Compound  System  Method  Remark  Result
amorphous Si₂N₂O surface bearing 1.7 NH₂, 3.4 OH and 3.4 NH nm⁻²  S atom (in CH3O3S, which has no bond to the surface; bonded to 3 O and C; accepting an H bond from N) of reacted MeSO3H (split into CH3O3S (with no bond to the surface) and H (on N)), coverage 0.85 per nm²  r2SCAN+rVV10  one small patch, and a learned potential made the glass; the surface is metastable, as it has a lower form; other products may be lower  shortest S–O bond 1.45 Å; longest S-O bond distance 1.48 Å; r(S-C) 1.77 Å; H-bond distance as acceptor, measured to the H on the donor N 2.65 Å; vertical position with respect to the top non-H surface atom prior to adsorption 0.9 Å
Ru(0001) slab with H adatoms in threefold fcc sites at full monolayer coverage  S atom (bonded to 2 O, and to 2 Ru of the surface) of intact adsorbed SO2, coverage 0.99 per nm²  r2SCAN+rVV10  a bond of the surface opens  shortest S–O bond 1.45 Å; longest S-O bond distance 1.51 Å; smallest r(S–Ru) to a substrate atom 2.29 Å; longest S–Ru(surf) bond length 2.30 Å; vertical position with respect to the top non-H surface atom prior to adsorption 1.9 Å